DFT results

| formula | case | method | remark | zinc-67 quadrupolar coupling C_Q [MHz] |
|---|---|---|---|---|
| InGaZnO4 in a low-density amorphous state at 4.75 g/cm³ | Zn atom (bonded to 4 O; 3.43 Å from the defect) at an O vacancy holding one H (charge +1; as H on metal; the missing O was bonded to 1 In, 2 Ga and 1 Zn; nearest metals Ga at 1.9 Å, Ga at 2.2 Å, In at 2.3 Å, Zn at 2.5 Å and Ga at 3.0 Å) | LAK on r²SCAN geometries | such values missed their lab check; a learned potential made the glass; the sign means little, as η is near 1 | -17.8 |